| Compound | Symmetry | Functional | Shortest bond length from Zr to its first coordination sphere [Å] | Longest Zr–X distance (X = first-shell neighbor) [Å] |
|---|---|---|---|---|
| intermetallic Zr8AgAuIn2 | #12 | r²SCAN | 3.067 | 3.191 |
| Sc2ZrPdPt2 | C2/c | r²SCAN | 2.736 | 2.769 |
| intermetallic CuZr2 | #12 | r²SCAN | 2.687 | 3.317 |